Task: estimate the DFT-LDA result for wurtzite Al₀.₈₃Sc₀.₁₇N doped with 4.17% La on the cation sites (stress-free, single Al₃₈Sc₈La₂N₄₈ special quasirandom structure, collective polarization reversal through the hexagonal-BN-like intermediate) (remark: not checked against measurements).
Answer: polarisation switching barrier 158.5 meV per formula unit, energy difference between the reversed and initial states at fixed dopant positions 0.7 meV per formula unit and c-axis spontaneous polarization, half the polarization change on switching 121.5 μC/cm²

Q: What does optB88-vdW//rev-vdW-DF2 give for the reaction Ir(acac)3(g) → Ir(s) + 27/4 C(s) + 3 CO2(g) + 21/4 CH4(g) (acac: acetylacetonate) (remark: this method missed its lab check, putting depositions too far uphill)?
A: The ΔEel for the reaction is -4.56 eV, the Gibbs reaction energy at 200 °C, all gases at 1 bar each is -9.69 eV, the Gibbs reaction energy at 300 °C, all gases at 1 bar each is -10.65 eV and the Gibbs reaction energy at 400 °C, all gases at 1 bar each is -11.59 eV.

Task: estimate the r²SCAN+rVV10 result for the etch step F2(g) → F (near the surface, with no covalent bond to it) + F (on 1 B) (F2 breaking its F-F bond) on monolayer h-BN (1.35 nm² surface cell) (remark: charges from the smooth valence density).
Answer: Bader effective charge of the reacting B atom at the reaction's saddle point 2.30 e and Bader effective charge of the reacting N atom at the reaction's saddle point -1.91 e

Q: What does PBEsol + Boltzmann transport with a constant mean free path give for Hf₃Cu₄Si₂ [P6̄2m] (r2SCAN-relaxed structure) (remark: the same calculation in r2SCAN missed its lab check; the mean Hall coefficient's sign depends on the scattering that is assumed)?
A: The ordinary RH (B ∥ a, B → 0, 295 K) is -6.82 ×10⁻¹⁰ m³/C, the 295 K low-field ordinary Hall coefficient (B along c, electrons negative, holes positive) is 4.77 ×10⁻¹⁰ m³/C and the ordinary Hall effect (OHE) coefficient averaged over orientations at 295 K (weak field, negative for electrons) is -2.95 ×10⁻¹⁰ m³/C.